DFT results

hexagonal Gd2O3 (P-3m1) (-4.5% uniaxial strain along [1-100], other dimensions held) was studied in r2SCAN, where its calculated band gap equals 4.20 eV. In the lab, unstrained Gd2O3 (Ia-3) shows a band gap of 5.2 eV.
ordered Hf0.75Ti0.25O2 (C222) was studied in HSE06, where its calculated band gap equals 4.69 eV.
Within LDA (VWN), C3Si2Ti (I-4m2) (biaxial ε∥ = +1%, (001) plane) is found to have a calculated band gap of 0.81 eV.
AgP2Se6Ta (C2) was studied in LDA, where its calculated band gap equals 0.00 eV.
Within LDA (VWN), trigonal selenium (biaxial ε∥ = -2.4%, (0001) plane) (remark: doubtful: the gap is so narrow that the bands may be crossed or inverted) is found to have a calculated band gap of 0.14 eV. As measured, unstrained Se (P3121) has a band gap of 1.8 eV (0 K).
CdS3Zn2 (Imm2) (biaxial ε∥ = +1%, (100) plane) was studied in HSE06@PBE, where its calculated band gap equals 2.45 eV.
Within HSEsol, α-cristobalite silica is found to have a calculated band gap of 7.36 eV. As measured, SiO2 (quartz, P3121) has a band gap of 9.0 eV (approximate).
BST50 (P4mm) was studied in PBEsol, where its calculated band gap equals 1.79 eV. In the lab, Ba0.5Sr0.5TiO3 (alloy, Pm-3m) shows an optical gap of 3.05 eV (film, spin-coated at 5500 rpm on Si(100), annealed 850 C, reflectance Tauc plot).